Computed values

r²SCAN+rVV10 gives one bismuth atom on an unsupported 1T-SnS2 monolayer with two sulfur vacancies, one on each side, at the closest possible distance (where it lands) (remark: the spin state depends on the k-mesh) a net spin moment of 1 μB.
r²SCAN+rVV10//rev-vdW-DF2 gives the reaction cyclo[C(CF3)CHC(CF3)OSiHO]* → SiHOC(CF3)(CHC(CF3)(O))* on Rh(111) (remark: not checked against measurements; the slab's lower magnetic state isn't used) a reaction energy (each species adsorbed separately) of 0.40 eV.
DD-PBE0 gives an O vacancy holding one H in amorphous In-Ga-Zn oxide (In:Ga:Zn = 1:2:1) (mean over sites) (remark: a learned potential made the glass; not checked against measurements) a reaction energy per H of filling the vacancy from H2 gas (negative if favourable) (charge 0 when empty and +1 when filled, Fermi level at the conduction band minimum) of 0.12 eV and a reaction energy per H of filling the vacancy from H2 gas (negative if favourable) (charge +2 when empty and +1 when filled, Fermi level at the conduction band minimum) of -1.20 eV.
transition-state theory on HSE06-D3(BJ)//r²SCAN+rVV10 predicts that RuO4 adsorbed on a full inhibitor layer of butylamine (bound by BuNH2 → C4H11N*; 1.7 per nm²), less one molecule per cell, on a-Si3N4 with an areal density of 4.3 per nm² for NH2 and 4.3 per nm² for NH (1.16 nm² cell, gas at 10 Pa) (remark: not checked against measurements; a better pose may have been missed; one patch of a glass that a learned potential made; the adsorbed precursor is ionized, so this holds only at about one per cell; the slab has a lower form; with estimated vibrations) has a log10 of the equilibrium fractional coverage by the intact molecule, ignoring reactions (250 °C) of -4.6.
HISS gives interstitial Ir in wurtzite GaN (P63mc) (net spin 1 μB at charge +2 and 0 μB at charge +1) (remark: one charge is never the lowest (negative U); such barriers missed their lab check, and real ones can be far lower) a classical capture barrier from the configuration-coordinate curves (electron capture at charge +2) of 1.47 eV, a Marcus capture barrier (electron capture at charge +2) of 1.68 eV, a classical capture barrier from the configuration-coordinate curves (hole capture at charge +1) of 0.22 eV and a Marcus capture barrier (hole capture at charge +1) of 0.15 eV.
r²SCAN gives a lattice vacancy in Si (in its lowest form at each charge) a relaxation volume (charge +2, Fermi level at the valence band top) of -4.2 Å³, a relaxation volume (charge +2, Fermi level at the conduction band bottom) of -9.9 Å³, a slope of the formation energy with tensile biaxial strain in the (001) plane (charge +2, Fermi level at the valence band top) of 32 meV/% and a slope of the formation energy with tensile strain under uniaxial stress along [110] (charge +2, Fermi level at the valence band top) of 15 meV/%.
HSE06 gives a substitutional W impurity at the Al site in alpha-Al2O3 (#167) (remark: this charge state isn't settled) a distance from the W atom to its nearest neighbour, O (charge 0) of 2.04 Å, a displacement of the W atom from the lattice site (charge 0) of 0.01 Å, a distance from the W atom to its nearest neighbour, O (charge -1) of 2.10 Å, a displacement of the W atom from the lattice site (charge -1) of 0.16 Å, a distance from the W atom to its nearest neighbour, O (charge -2) of 2.09 Å and a displacement of the W atom from the lattice site (charge -2) of 0.11 Å.
r²SCAN ΔSCF gives Al on Ga's site next to Zn on Ga's site in InGaZnO4 (P2/m) (Ga and Zn ordered in rows, charge -1, atom: O with 3 Zn at 1.94 to 1.98 Å and 1 Al at 1.95 Å, 2.0 Å from the defect) (remark: such values missed their lab check) a core-level O 1s binding-energy shift (relative to the same site in the perfect crystal) of -0.65 eV, a core-level O 1s binding-energy shift (relative to the mean over O's sites in the perfect crystal) of -0.57 eV, an initial-state part of the O 1s shift (relative to the same site in the perfect crystal) of -0.78 eV and a final-state (screening) part of the O 1s shift (relative to the same site in the perfect crystal) of 0.13 eV.
r²SCAN+rVV10 gives an antipolar Pbca Hf0.5Zr0.5O2 (100) slab in vacuum (6 cation layers) (indexed on a 10.0 × 5.2 × 5.1 Å cell, Hf and Zr in alternate planes, with 1 × (O replaced by 2 F) on each face per 27 Å² cell) (remark: not checked against measurements) a mean bond length of O bound to 4 cations (at the surface) of 2.20 Å and a mean Bader charge of O bound to 4 cations (at the surface) of -1.35 e.
B3LYP-D4/C-PCM gives the aqueous cleavage of the Si-H bond of Si(BH3⁻)(SiH3)(OH)-H (a cluster model of silicon with boron) by OH⁻ (3 further explicit waters, etchant at 1 mol/L, associative path) (remark: this method missed its lab check; continuum solvation is poor at so high a charge) a Gibbs energy rise at 25 °C (between the two points that set ωB97M-V's barrier) of 96.5 kJ/mol.
PBEsol (partly with r²SCAN force constants) + T-matrix and Boltzmann transport predicts that a substitutional F impurity at the O site in monoclinic Ga2O3 (threefold (two octahedral Ga neighbors) O site, charge +1, no free-carrier scattering, 1e20 defects/cm³, averaged over directions) (remark: the same calculation in r2SCAN missed its lab check on dopants that give free carriers; the defect's scattering is probably a little low) has a lattice thermal conductivity at 300 K (free paths limited by boundaries to 20 nm) of 5.48 W/(m K), a lattice thermal conductivity at 300 K (free paths limited by boundaries to 100 nm) of 8.85 W/(m K) and a lattice thermal conductivity at 300 K (free paths limited by boundaries to 1000 nm) of 13.3 W/(m K).
PW6B95-D3(BJ)//ωB97X-D3(BJ) gives the reactant complex of the gas-phase reaction MoH2Cp2 + Si(OH)(OSiH3)3 → MoH(OSi(OSiH3)3)Cp2 + H2 (singlet; second reactant: a molecular model of a lone silanol; surface modeled: silica) (remark: not checked against measurements) an enthalpy at 298 K relative to the separated reactants of -51.1 kJ/mol.